Relaxed structures from a DFT study of interstitial O near the interface of SiO2 on Si3N4

They can include metastable forms and reference structures, such as a clean host or a free molecule. Learned potentials proposed many of the starting structures, and made any amorphous part.

A periodic cell (H11N81O76Si97, net moment 2 μB), relaxed in r2SCAN:
265
Lattice="11.3 0 0 0 11.3 0 0.0291 0.0511 25.4063" pbc="T T T"
O 6.312 10.113 0.13
Si 6.876 8.589 0.214
N 1.816 6.449 0.335
Si 3.219 9.709 0.293
O 10.509 10.556 0.307
O 9.016 5.851 0.358
N 10.733 7.839 0.431
Si 9.648 2.224 0.649
O 4.992 5.916 0.801
N 4.196 8.345 0.809
O 11.084 2.934 0.937
N 1.681 9.248 0.868
Si 1.159 2.003 1.038
Si 6.118 4.786 1.063
N 3.781 11.123 1.085
N 8.307 3.058 1.245
Si 3.484 3.809 1.313
Si 5.512 10.882 1.266
Si 10.027 6.581 1.383
N 6.265 1.013 1.599
O 2.554 2.525 1.676
N 5.094 3.494 1.721
N 9.277 0.844 1.829
N 6.642 7.942 1.825
Si 10.636 11.095 1.856
Si 7.778 1.561 2.035
N 11.229 5.496 1.994
Si 1.554 6.119 1.951
N 0.675 0.872 2.21
N 2.738 4.949 2.337
N 7.119 5.251 2.419
Si 5.04 8.391 2.36
Si 1.318 9.175 2.561
Si 5.527 2.135 2.71
Si 8.046 3.855 2.742
N 5.216 10.03 2.796
Si 7.412 6.891 2.92
N 9.163 7.057 2.911
H 10.283 9.028 2.905
N 10.992 9.753 2.852
Si 3.769 10.998 2.878
N 1.501 7.529 3.067
N 7.098 2.518 3.384
Si 10.996 4.615 3.437
H 3.688 6.822 3.463
N 2.391 10.169 3.507
N 4.318 1.247 3.632
N 0.886 3.425 3.749
N 9.485 3.87 3.701
N 4.442 7.454 3.691
Si 0.713 1.691 3.817
Si 2.4 4.233 3.846
H 9.694 1.546 3.863
N 10.468 1.31 4.463
Si 9.701 6.735 4.546
N 11.191 5.991 4.646
N 6.875 7.245 4.596
N 2.443 5.659 4.732
Si 1.378 6.917 4.713
N 1.958 1.135 4.899
N 3.444 3.51 4.995
Si 3.532 1.847 5.102
Si 1.901 10.705 5.089
H 7.405 2.4 5.189
Si 5.264 7.157 5.167
N 8.548 5.523 5.268
Si 9.054 3.905 5.4
N 0.339 10.394 5.674
Si 10.295 0.3 5.772
N 8.049 2.663 5.948
N 9.283 7.79 5.855
Si 3.318 4.97 5.967
N 4.88 5.643 6.044
Si 7.826 6.841 5.984
N 1.874 7.703 6.199
N 3.091 10.142 6.23
H 10.929 4.897 6.277
N 8.925 10.687 6.273
H 5.562 10.664 6.438
N 5.097 8.258 6.539
N 10.224 4.234 6.597
N 4.184 1.53 6.684
Si 3.378 8.522 6.78
Si 9.314 9.1 6.909
Si 4.289 11.13 6.98
N 10.758 0.866 7.291
N 2.28 5.176 7.37
N 7.017 6.55 7.437
Si 0.38 10.646 7.376
Si 5.798 5.264 7.467
Si 7.459 2.479 7.551
N 6.066 3.539 7.656
Si 1.839 6.809 7.737
N 7.713 9.162 7.752
Si 7.99 10.903 7.76
N 6.801 0.87 7.922
Si 6.343 8.142 7.879
N 10.77 9.302 7.955
N 1.646 0.223 8.148
Si 4.667 2.547 8.093
N 0.57 3.186 8.249
Si 10.24 3.814 8.251
N 3.189 7.696 8.312
Si 0.538 1.504 8.403
N 8.928 2.731 8.489
Si 1.961 4.086 8.639
N 4.221 10.847 8.706
N 3.252 3.087 8.879
N 4.905 5.547 8.876
N 0.594 6.971 8.935
N 8.898 11.185 9.189
Si 5.666 0.378 9.251
Si 0.242 8.623 9.313
Si 4.304 7.032 9.462
N 5.627 8.161 9.479
Si 2.599 10.979 9.452
Si 9.412 1.486 9.592
N 10.204 4.909 9.556
H 5.266 4.99 9.644
N 5.093 1.869 9.712
N 1.693 9.558 9.87
N 11.101 1.312 9.964
H 9.352 4.895 10.099
N 1.696 4.841 10.166
Si 0.244 5.77 10.207
N 6.491 10.656 10.287
Si 3.566 2.312 10.435
N 2.414 1.009 10.675
Si 8.068 11.199 10.691
N 10.891 8.7 10.893
Si 5.877 9.162 10.87
N 8.445 1.607 10.974
N 3.846 6.527 11.044
H 8.786 7.064 11.055
Si 0.645 0.896 11.396
Si 2.92 5.044 11.364
Si 1.16 9.235 11.476
N 3.656 3.499 11.713
N 11.161 6.271 11.835
Si 9.958 7.562 11.789
O 7.062 8.779 11.941
N 4.471 9.218 11.915
N 8.723 10.794 12.243
Si 3.755 7.686 12.332
N 0.935 10.702 12.273
N 2.021 8.037 12.398
Si 9.091 1.217 12.498
N 10.791 1.647 12.597
O 2.22 5.43 12.785
Si 1.144 6.633 12.947
O 5.542 4.795 12.963
Si 7.454 9.976 13.03
N 6.108 11.111 13.013
Si 4.495 3.565 13.288
N 9.602 8.17 13.345
Si 4.63 10.302 13.331
O 3.254 11.149 13.505
O 8.04 1.713 13.643
O 5.402 2.275 13.552
H 10.2 8.958 13.58
N 4.632 7.13 13.766
Si 1.694 10.771 13.805
Si 6.517 1.203 13.942
Si 5.968 6.015 13.946
O 7.423 6.788 13.88
Si 0.093 1.928 14.169
O 1.137 3.148 14.245
O 0.834 6.899 14.52
O 0.931 0.611 14.602
O 3.567 3.716 14.641
Si 8.389 7.951 14.551
O 1.476 9.447 14.674
N 7.588 9.484 14.674
N 4.873 9.643 14.922
O 10.209 2.141 15.214
Si 4.519 8.02 15.258
O 6.417 0.606 15.447
O 6.132 5.236 15.358
Si 2.202 3.327 15.481
Si 1.518 8.044 15.473
Si 6.324 10.278 15.681
O 3.053 7.711 15.839
O 9.075 7.698 15.982
O 2.291 1.905 16.313
O 5.67 7.533 16.307
O 1.565 4.489 16.46
Si 10.194 1.955 16.834
Si 6.234 6.054 16.755
O 10.388 5.676 16.854
O 0.785 8.199 16.888
O 11.263 0.796 17.207
O 8.679 1.736 17.212
Si 9.228 6.723 17.274
O 6.266 10.153 17.295
Si 1.563 0.845 17.392
Si 0.226 4.665 17.421
O 7.713 6.127 17.408
O 10.832 3.24 17.548
O 1.928 10.53 17.464
O 5.177 5.362 17.719
O 6.806 3.267 17.965
Si 1.183 9.22 18.109
O 4.222 3.013 18.297
Si 5.507 3.99 18.526
O 4.369 0.301 18.613
Si 7.955 2.126 18.644
O 9.657 7.453 18.667
O 11.06 9.658 18.745
Si 5.884 11.011 18.652
O 2.091 1.469 18.792
O 6.792 0.98 18.912
O 0.582 5.163 18.905
Si 3.675 1.697 19.066
O 2.074 8.375 19.2
O 8.424 3.469 19.505
Si 9.941 8.799 19.545
O 9.118 1.243 19.615
O 8.509 9.495 19.77
O 6.001 9.995 19.934
O 5.651 4.562 20.046
O 3.839 6.546 20.205
Si 0.731 4.978 20.501
Si 2.512 7.448 20.475
O 3.886 2.078 20.627
O 1.825 3.802 20.712
Si 7.335 9.851 20.844
Si 4.841 5.549 21.025
O 1.329 6.43 20.97
O 10.587 8.693 21.05
Si 9.009 0.92 21.166
O 10.665 4.552 21.311
Si 3.126 3.217 21.475
O 7.723 11.263 21.559
O 10.283 11.326 21.637
O 2.92 8.433 21.716
O 3.996 4.505 21.95
O 8.984 2.341 21.975
O 5.822 6.423 21.96
O 7.187 8.678 21.973
Si 10.845 9.911 22.116
Si 10.018 3.506 22.404
O 1.125 10.213 22.366
O 2.654 2.437 22.793
Si 6.799 7.358 22.831
Si 2.206 9.173 22.944
O 11.261 2.656 22.998
O 8.104 6.487 23.283
O 10.144 9.393 23.487
Si 1.392 2.906 23.645
O 9.293 4.266 23.668
O 1.442 4.588 23.751
O 1.3 8.105 23.783
O 3.683 6.518 23.99
O 3.232 9.8 24.057
Si 8.334 5.332 24.404
N 6.112 7.748 24.376
Si 2.544 5.473 24.552
H 9.569 1.751 24.7
O 1.502 1.857 24.892
O 6.915 4.756 25.014
Si 4.703 7.143 25.115
Si 9.967 9.231 25.065
O 3.37 4.218 25.176
Si 1.088 7.963 25.366
O 8.456 8.85 25.376

A periodic cell (H11N81O76Si97, charge -2), relaxed in r2SCAN:
265
Lattice="11.3 0 0 0 11.3 0 0.0291 0.0511 25.4063" pbc="T T T"
O 6.307 10.118 0.13
Si 6.866 8.589 0.208
O 9.036 5.824 0.326
N 1.81 6.446 0.346
Si 3.213 9.709 0.293
O 10.498 10.55 0.311
N 10.73 7.833 0.431
Si 9.628 2.24 0.657
O 4.986 5.914 0.801
N 4.184 8.346 0.81
N 1.674 9.247 0.868
Si 1.142 2.01 1.024
O 11.068 2.941 0.956
Si 6.123 4.791 1.064
N 3.779 11.127 1.08
N 8.297 3.074 1.278
Si 3.478 3.812 1.309
Si 5.513 10.889 1.268
Si 10.013 6.571 1.374
N 6.269 1.018 1.612
O 2.548 2.523 1.65
N 5.089 3.497 1.718
N 9.265 0.847 1.813
N 6.626 7.944 1.814
Si 10.623 11.104 1.859
N 11.216 5.487 1.999
Si 1.537 6.112 1.958
Si 7.78 1.574 2.062
N 0.679 0.867 2.195
N 2.728 4.943 2.34
N 7.11 5.264 2.422
Si 5.032 8.396 2.358
Si 1.306 9.174 2.561
Si 5.523 2.143 2.712
Si 8.039 3.874 2.784
N 10.984 9.755 2.85
N 5.209 10.036 2.794
Si 7.397 6.909 2.932
N 9.153 7.078 2.877
H 10.277 9.029 2.905
Si 3.761 11.002 2.872
N 1.485 7.527 3.073
N 7.081 2.528 3.406
Si 10.987 4.598 3.445
H 3.628 6.872 3.471
N 2.386 10.167 3.503
N 4.31 1.252 3.626
N 0.885 3.411 3.745
N 9.493 3.836 3.728
N 4.407 7.474 3.687
Si 0.716 1.677 3.806
Si 2.391 4.228 3.85
H 9.728 1.834 4.066
N 10.474 1.27 4.439
Si 9.663 6.71 4.517
N 11.166 5.986 4.637
N 6.834 7.366 4.572
N 2.419 5.654 4.737
Si 1.349 6.908 4.72
N 1.964 1.128 4.893
N 3.443 3.512 4.997
Si 3.531 1.848 5.1
N 8.451 5.546 5.12
Si 1.901 10.702 5.088
H 7.423 2.45 5.199
Si 5.252 7.2 5.154
Si 9.041 4.008 5.448
N 0.337 10.399 5.671
Si 10.295 0.305 5.777
N 9.275 7.779 5.832
Si 7.796 6.84 5.917
N 8.072 2.7 5.956
Si 3.316 4.978 5.965
N 4.875 5.658 6.025
N 1.863 7.693 6.209
N 3.085 10.136 6.231
N 8.93 10.682 6.274
H 10.871 4.98 6.352
H 5.561 10.671 6.419
N 10.194 4.282 6.643
N 5.078 8.268 6.553
N 4.184 1.527 6.683
Si 3.366 8.516 6.794
Si 9.306 9.081 6.886
Si 4.29 11.124 6.972
N 10.757 0.854 7.307
N 2.29 5.17 7.378
Si 5.803 5.27 7.44
N 7.018 6.551 7.399
Si 0.374 10.637 7.377
Si 7.483 2.483 7.549
N 6.075 3.541 7.651
Si 1.836 6.795 7.747
N 7.711 9.156 7.743
Si 7.998 10.893 7.759
N 6.813 0.867 7.916
Si 6.343 8.134 7.863
N 10.77 9.285 7.948
N 1.651 0.205 8.145
Si 4.684 2.547 8.09
Si 10.271 3.793 8.241
N 0.605 3.156 8.274
N 3.179 7.69 8.326
Si 0.55 1.491 8.415
N 8.946 2.712 8.498
Si 1.971 4.068 8.642
N 4.229 10.841 8.699
N 3.281 3.093 8.884
N 4.918 5.551 8.86
N 0.588 6.956 8.943
Si 5.679 0.37 9.241
N 8.9 11.164 9.192
Si 0.24 8.61 9.311
Si 2.605 10.969 9.447
Si 4.312 7.028 9.457
N 5.636 8.156 9.475
Si 9.425 1.463 9.588
N 10.232 4.862 9.585
H 5.281 4.988 9.621
N 5.111 1.86 9.709
N 1.695 9.55 9.87
N 11.107 1.271 9.974
H 9.392 4.808 10.144
N 1.721 4.844 10.168
Si 0.254 5.748 10.216
N 6.497 10.651 10.286
Si 3.582 2.306 10.43
N 2.428 1.002 10.669
Si 8.076 11.189 10.693
N 10.897 8.69 10.898
Si 5.89 9.155 10.866
N 8.459 1.593 10.973
N 3.872 6.521 11.047
H 8.802 7.044 11.066
Si 0.653 0.884 11.402
Si 2.941 5.04 11.362
Si 1.169 9.226 11.474
N 3.671 3.492 11.711
N 11.177 6.261 11.847
Si 9.972 7.548 11.799
O 7.076 8.773 11.94
N 4.488 9.213 11.919
N 8.737 10.784 12.246
Si 3.773 7.682 12.334
N 0.954 10.691 12.276
N 2.037 8.028 12.392
Si 9.107 1.208 12.496
N 10.805 1.635 12.608
O 2.244 5.426 12.786
Si 1.166 6.626 12.95
O 5.54 4.795 12.975
Si 7.472 9.966 13.036
N 6.129 11.105 13.008
Si 4.5 3.556 13.29
Si 4.655 10.298 13.338
N 9.608 8.157 13.353
O 5.415 2.269 13.53
O 3.276 11.142 13.502
O 8.052 1.721 13.628
H 10.209 8.941 13.591
N 4.642 7.136 13.772
Si 1.717 10.764 13.805
Si 6.535 1.205 13.932
O 7.427 6.78 13.891
Si 5.969 6.012 13.963
Si 0.093 1.913 14.193
O 1.122 3.149 14.269
O 0.862 6.896 14.521
O 0.96 0.605 14.598
O 3.566 3.687 14.636
Si 8.398 7.938 14.569
O 1.501 9.438 14.672
N 7.606 9.48 14.682
N 4.9 9.651 14.933
O 10.204 2.09 15.23
Si 4.545 8.028 15.268
O 6.437 0.617 15.432
O 6.114 5.233 15.371
Si 2.201 3.326 15.498
Si 1.542 8.04 15.481
Si 6.351 10.297 15.702
O 3.077 7.718 15.849
O 9.094 7.671 15.989
O 2.272 1.906 16.33
O 5.701 7.539 16.303
O 1.603 4.529 16.447
O 10.386 5.634 16.838
Si 6.228 6.042 16.777
Si 10.185 1.945 16.871
O 0.798 8.19 16.888
O 11.246 0.756 17.207
O 8.673 1.838 17.25
Si 9.233 6.681 17.285
O 6.314 10.221 17.311
Si 1.541 0.838 17.41
Si 0.254 4.66 17.414
O 7.71 6.127 17.406
O 10.963 3.196 17.511
O 1.925 10.521 17.471
O 5.14 5.409 17.738
O 6.712 3.262 17.841
Si 1.181 9.214 18.116
O 4.132 3.085 18.319
Si 5.493 3.994 18.497
O 4.396 0.362 18.571
Si 8 2.315 18.733
O 9.691 7.415 18.662
O 11.053 9.632 18.747
Si 5.938 11.125 18.665
O 2.079 1.448 18.808
O 0.603 5.188 18.888
O 6.807 1.095 18.979
Si 3.665 1.727 19.057
O 2.079 8.375 19.204
Si 9.936 8.766 19.548
O 9.159 1.108 19.567
O 8.481 3.539 19.591
O 8.482 9.407 19.763
O 6.005 10.055 19.915
O 5.624 4.546 20.032
O 3.843 6.547 20.204
Si 0.717 4.984 20.486
Si 2.518 7.441 20.475
O 3.866 2.067 20.632
O 1.81 3.805 20.696
Si 7.327 9.846 20.828
Si 4.837 5.528 21.013
O 1.33 6.431 20.966
Si 9.026 0.888 21.111
O 10.587 8.672 21.052
O 10.662 4.587 21.302
Si 3.107 3.217 21.463
O 7.758 11.213 21.573
O 2.931 8.422 21.721
O 10.301 11.307 21.657
O 3.973 4.504 21.948
O 8.971 2.263 21.995
O 5.803 6.393 21.977
O 7.13 8.667 21.951
Si 10.844 9.894 22.115
Si 9.955 3.494 22.31
O 1.129 10.189 22.367
O 2.619 2.45 22.787
Si 6.774 7.354 22.821
Si 2.211 9.157 22.945
O 11.226 2.694 22.956
O 8.091 6.513 23.288
O 10.157 9.362 23.493
Si 1.343 2.925 23.616
O 9.234 4.259 23.592
O 1.423 4.603 23.757
O 1.312 8.087 23.789
O 3.671 6.522 23.995
O 3.23 9.797 24.058
Si 8.325 5.326 24.374
N 6.094 7.755 24.372
Si 2.533 5.475 24.554
H 9.552 1.8 24.696
O 1.452 1.876 24.871
O 6.91 4.761 25.011
Si 4.695 7.144 25.118
Si 9.962 9.223 25.067
O 3.366 4.224 25.173
Si 1.082 7.958 25.37
O 8.447 8.844 25.373

A periodic cell (H11N81O76Si97, charge -1, net moment 1 μB), relaxed in r2SCAN:
265
Lattice="11.3 0 0 0 11.3 0 0.0291 0.0511 25.4063" pbc="T T T"
O 6.301 10.136 0.144
Si 6.869 8.613 0.243
N 1.804 6.463 0.337
Si 3.208 9.733 0.303
O 10.499 10.573 0.3
O 8.965 5.893 0.445
N 10.726 7.848 0.427
Si 9.613 2.282 0.658
O 4.976 5.939 0.811
N 4.185 8.37 0.809
N 1.67 9.261 0.866
Si 1.1 2.047 0.993
O 11.038 2.993 1.007
Si 6.107 4.811 1.091
N 3.77 11.148 1.085
N 8.274 3.096 1.288
Si 3.465 3.821 1.284
Si 5.504 10.91 1.279
Si 10.012 6.616 1.423
N 6.254 1.039 1.615
O 2.53 2.528 1.58
N 5.07 3.513 1.722
N 9.25 0.867 1.813
N 6.626 7.966 1.84
Si 10.61 11.129 1.851
N 11.212 5.514 2.011
Si 1.533 6.125 1.952
Si 7.767 1.592 2.065
N 0.668 0.891 2.173
N 2.716 4.945 2.326
Si 5.026 8.415 2.368
N 7.085 5.28 2.459
Si 1.294 9.187 2.559
Si 5.508 2.162 2.717
Si 8.023 3.89 2.797
N 10.975 9.778 2.84
N 5.196 10.055 2.802
N 9.153 7.108 2.921
H 10.26 9.065 2.94
Si 3.746 11.019 2.874
Si 7.395 6.924 2.957
N 1.478 7.54 3.072
N 7.065 2.541 3.416
Si 10.981 4.602 3.442
H 3.63 6.877 3.472
N 2.373 10.179 3.502
N 4.29 1.269 3.624
N 0.884 3.416 3.738
N 9.486 3.843 3.729
N 4.403 7.486 3.693
Si 0.707 1.684 3.793
Si 2.387 4.236 3.841
H 9.712 1.807 4.045
N 10.469 1.27 4.439
Si 9.662 6.707 4.549
N 6.83 7.373 4.597
N 2.421 5.663 4.728
N 11.165 5.982 4.651
Si 1.342 6.911 4.714
N 1.947 1.132 4.895
N 3.433 3.516 4.995
Si 3.513 1.853 5.099
N 8.447 5.539 5.143
Si 1.887 10.706 5.086
H 7.414 2.443 5.2
Si 5.244 7.204 5.159
Si 9.036 3.996 5.448
N 0.325 10.394 5.674
Si 10.285 0.302 5.775
Si 7.788 6.832 5.936
N 9.271 7.765 5.868
N 8.066 2.688 5.96
Si 3.307 4.978 5.958
N 4.865 5.66 6.028
N 1.85 7.689 6.211
N 3.068 10.134 6.234
H 10.884 4.94 6.346
N 8.922 10.674 6.281
H 5.551 10.669 6.411
N 10.198 4.251 6.638
N 5.063 8.269 6.562
N 4.168 1.524 6.683
Si 3.35 8.513 6.794
Si 9.296 9.075 6.903
Si 4.279 11.12 6.963
N 10.742 0.846 7.312
N 2.275 5.158 7.374
Si 5.791 5.263 7.438
N 7.003 6.546 7.414
Si 0.362 10.631 7.377
Si 7.47 2.477 7.549
N 6.063 3.533 7.652
Si 1.823 6.784 7.739
N 7.696 9.155 7.759
Si 7.986 10.89 7.756
N 6.798 0.859 7.921
Si 6.327 8.13 7.861
N 10.762 9.284 7.962
Si 4.673 2.538 8.085
N 1.632 0.195 8.158
Si 10.258 3.779 8.239
N 0.591 3.142 8.288
N 3.162 7.679 8.327
Si 0.531 1.48 8.422
N 8.926 2.707 8.514
Si 1.96 4.054 8.636
N 4.219 10.832 8.696
N 3.268 3.079 8.887
N 4.899 5.533 8.857
N 0.582 6.945 8.948
Si 5.665 0.361 9.238
N 8.878 11.167 9.201
Si 0.244 8.6 9.309
Si 4.292 7.008 9.446
Si 2.6 10.956 9.444
N 5.612 8.14 9.473
Si 9.403 1.465 9.608
N 10.221 4.848 9.583
H 5.267 4.972 9.618
N 5.101 1.85 9.712
N 1.702 9.536 9.882
N 11.088 1.264 9.991
H 9.364 4.832 10.117
N 1.707 4.821 10.171
Si 0.244 5.731 10.207
N 6.468 10.642 10.306
Si 3.572 2.288 10.424
N 2.419 0.983 10.681
Si 8.052 11.176 10.691
N 10.903 8.683 10.899
Si 5.862 9.135 10.852
N 8.437 1.578 11.005
N 3.857 6.488 11.04
H 8.796 7.046 11.042
Si 0.649 0.86 11.399
Si 2.924 5.013 11.359
Si 1.175 9.208 11.479
N 3.673 3.47 11.716
N 11.162 6.244 11.843
Si 9.972 7.537 11.773
O 7.038 8.735 11.937
N 4.461 9.177 11.919
N 8.705 10.748 12.245
Si 3.764 7.635 12.325
N 0.949 10.671 12.295
N 2.033 8.002 12.409
Si 9.083 1.162 12.516
N 10.78 1.592 12.634
O 2.225 5.402 12.788
O 5.616 4.734 12.925
Si 1.146 6.603 12.945
Si 7.437 9.928 13.016
N 6.09 11.06 13.043
Si 4.537 3.533 13.259
N 9.615 8.16 13.325
Si 4.61 10.244 13.329
H 10.192 8.97 13.532
O 3.262 11.128 13.542
O 5.42 2.238 13.596
O 8.049 1.626 13.704
N 4.665 7.048 13.75
Si 1.7 10.74 13.825
Si 6.018 5.954 13.914
O 7.467 6.743 13.891
Si 6.512 1.137 13.977
Si 0.11 1.884 14.181
O 1.206 3.065 14.205
O 0.829 6.87 14.524
Si 8.421 7.931 14.533
O 3.613 3.739 14.617
O 0.908 0.55 14.652
O 1.524 9.407 14.69
N 7.573 9.432 14.662
N 4.852 9.538 14.907
Si 4.528 7.906 15.249
O 10.277 2.19 15.274
O 6.197 5.147 15.319
Si 2.262 3.288 15.434
O 6.393 0.522 15.487
Si 1.536 8 15.473
Si 6.289 10.18 15.652
O 3.059 7.599 15.824
O 9.137 7.742 15.962
O 2.441 1.868 16.253
O 5.646 7.384 16.327
O 1.564 4.379 16.455
Si 6.336 5.946 16.72
O 10.493 5.728 16.788
Si 10.292 1.99 16.883
O 0.845 8.21 16.905
Si 9.321 6.749 17.229
O 0.119 0.918 17.286
O 8.82 1.541 17.287
O 7.833 6.079 17.321
O 6.163 9.944 17.253
Si 1.725 0.873 17.382
Si 0.26 4.685 17.432
O 2.01 10.55 17.454
O 10.704 3.339 17.636
O 5.471 5.109 17.75
Si 1.274 9.236 18.111
O 4.682 2.757 18.361
O 7.263 3.223 18.562
O 9.713 7.469 18.632
Si 5.861 10.738 18.648
O 6.878 0.655 18.742
O 2.286 1.531 18.75
Si 7.996 1.783 18.655
Si 5.797 3.878 18.74
O 4.409 0.135 18.801
O 11.149 9.659 18.764
O 0.646 5.244 18.875
Si 3.849 1.62 19.161
O 2.224 8.434 19.173
Si 10.015 8.789 19.547
O 8.584 9.504 19.756
O 8.998 1.533 19.879
O 6.051 9.746 19.916
O 5.701 4.553 20.186
O 3.965 6.604 20.237
Si 0.809 5.07 20.496
Si 2.637 7.52 20.477
O 1.933 3.887 20.583
O 3.941 2.104 20.695
Si 7.388 9.742 20.846
O 1.45 6.517 20.922
Si 4.873 5.567 21.122
O 10.627 8.657 21.053
O 8.591 4.174 21.255
Si 8.907 0.918 21.389
O 10.817 4.747 21.369
Si 3.111 3.256 21.485
O 7.625 11.197 21.526
O 10.202 11.253 21.582
O 2.981 8.522 21.719
O 3.981 4.531 22.005
O 7.298 8.601 21.986
O 5.853 6.415 22.055
Si 10.837 9.887 22.124
Si 9.779 3.643 22.307
O 1.112 10.228 22.349
O 8.859 2.151 22.387
O 2.519 2.478 22.743
O 11.151 2.768 22.783
Si 6.856 7.332 22.906
Si 2.213 9.211 22.951
O 8.156 6.495 23.369
Si 1.216 2.977 23.545
O 10.138 9.386 23.492
O 1.404 4.643 23.732
O 9.372 4.277 23.826
O 1.312 8.132 23.777
O 3.668 6.553 23.992
O 3.22 9.854 24.064
N 6.113 7.774 24.397
Si 8.357 5.322 24.482
Si 2.524 5.493 24.541
H 9.579 1.814 24.707
O 1.313 1.941 24.816
O 6.903 4.778 25.043
O 3.369 4.25 25.149
Si 4.695 7.162 25.124
Si 9.96 9.242 25.08
Si 1.08 7.975 25.365
O 8.444 8.882 25.381
